First-principles data

Calculations on RhPt6Al in P4/mmm with r²SCAN yield a ΔHf of -0.34 eV/atom.